Calculated properties

With DFT-r2SCAN, we obtain for the (110) surface of KGd(CO3)2 in Pmc21 a surface energy σ of 0.49 J/m².
Calculations on Ni₁₃OsZn₆Ga₄ in P1 with DFT-r2SCAN yield a net spin moment of 0.00 μB/atom.
With DFT-r2SCAN, we obtain for τ1-Fe₃Al₃Si₂ a mass density of 5.07 g/cm³, a formation energy with respect to competing phases of 33 meV per atom, a cohesive energy of 4.51 eV per atom and a density of states at the Fermi level of 0.11 per eV per atom.
Calculations on the (11-20) surface of ScCuSb in R3m with DFT-r2SCAN yield a work function of 4.07 eV.
With DFT-r2SCAN, we obtain for Mg₄Au₂O₃ in P3̄m1 a net spin moment of 0.00 μB/atom.
In the lab, PdBi2 (α, C2/m) shows a density of 11.65 g/cm³ (X-ray density). Calculations on PdBi2 in Fm-3m with DFT-r2SCAN yield a mass density of 11.05 g/cm³, a formation energy with respect to competing phases of -15 meV per atom, a cohesive energy of 3.10 eV per atom and a density of states at the Fermi level of 0.35 per eV per atom.
With DFT-r2SCAN, we obtain for B2TeSe in R3m a volume per atom of 19.4 Å³ per atom.
With the study of a defect (r2SCAN, against HSE06's band edges), we obtain for a Sb substitutional on Te (Sb_{Te}) in SrAl₂Te₄ in I422 a defect formation enthalpy at mid-gap E_F under the growth conditions most favourable to the defect of 1.20 eV.